Computed values

According to LAK on r²SCAN geometries, an O atom (bonded to 1 In, 2 Ga and 1 Zn; 3.01 Å from the defect) at an O vacancy holding two H (charge 0; as two H on metals; the missing O was bonded to 1 In and 2 Ga; nearest metals Ga at 2.0 Å, Ga at 2.0 Å, In at 2.4 Å, Zn at 2.9 Å and Zn at 3.0 Å) in amorphous InGaZnO4 (remark: such values missed their lab check; a learned potential made the glass) has a ¹⁷O quadrupole coupling constant (C_Q) of 3.64 MHz.
At the transition-state theory on optB88-vdW//r²SCAN+rVV10 level, MoCl5 adsorbed on a full inhibitor layer of butanoic acid (bound by nPrCOOH + OH* → C4H7O2* + H2O; 3.4 per nm²) on amorphous SiO2 with 4.1 OH per 100 Å² of surface (at a gas pressure of 10 Pa, in a 1.45 nm² simulation cell) (remark: not checked against measurements; one patch of a glass that a learned potential made; the slab has a lower form; with estimated vibrations) shows a log10 of the equilibrium site occupancy (fraction of sites) by the intact molecule at 400 °C, neglecting reactions of -3.2.